Hf2ZrS3Se3 (space group P31m, no. 157) by rVV10 => mean electron mass 0.59 m_e
ScSe2, freestanding sheet by HISS => theoretical widest gap near the Fermi level 3.028 eV, theoretical gap between filled and empty levels 3.028 eV
Ca2PdH4 (space group I4/mmm, no. 139), (100) slab, 8.8 Å film by r2SCAN => work function 3.53 eV
GeSe (space group Cm, no. 8), neutral germanium-site vacancy (3-fold site), 30-atom cell, Ge-rich by WC (remark: doubtful: it includes the strain energy of another functional's geometry) => defect formation energy 0.96 eV
MgSc2InN (space group P4/mmm), neutral In-on-Sc antisite, 30-atom cell, from the pure elements by BEEF-vdW (remark: doubtful: it includes the strain energy of another functional's geometry) => defect formation energy 2.96 eV
Mn3Si4 (space group I4/mmm, no. 139), (101) slab, 8.5 Å film by r²SCAN+rVV10 (remark: doubtful: it includes the strain energy of another functional's geometry) => surface energy 2.13 J/m2
MnGa4 (space group Im-3m, no. 229), platinum incorporated on the manganese sublattice, 1 in 8 by MACE-MPA-0 (machine-learned potential) => substitution energy -0.03 eV
NbF4 (space group I4/mmm, no. 139) by r²SCAN+rVV10 (remark: doubtful: the average over energy may be far from the value at the Fermi level itself, and can even change the other way) => density of states within about 0.2 eV of the Fermi level 0.458 states/eV per atom